Computed values

Within r²SCAN, LiClF₂ (No. 166) (remark: doubtful) is found to have a hole effective mass (harmonic mean over directions) of 1.393 m_0.

Within r²SCAN, ScInF₄ (No. 15) is found to have a hole effective mass (harmonic mean over directions) of 0.972 m_0.

YAlO₃ (No. 11) was studied in PBEsol (remark: doubtful), where its hole effective mass (harmonic mean over directions) equals 1.951 m_0.

Within r²SCAN, Ga2Si2O7 (Fd-3m) (remark: doubtful) is found to have a hole effective mass (harmonic mean over directions) of 1.499 m_0.

Ga₅P₄Sb (No. 8) was studied in vdW-DF2 (remark: doubtful), where its hole effective mass (harmonic mean over directions) equals 0.164 m_0.

Mg3Zn2O5 (C2/m) was studied in PBEsol (remark: doubtful), where its hole effective mass (harmonic mean over directions) equals 0.968 m_0.

Within r2SCAN+D4, Te₂As₂S (No. 166) (remark: doubtful) is found to have a hole effective mass (harmonic mean over directions) of 0.311 m_0.

Within PBEsol, Ba₂AlTaO₆ (No. 123) (remark: doubtful) is found to have a hole effective mass (harmonic mean over directions) of 1.400 m_0.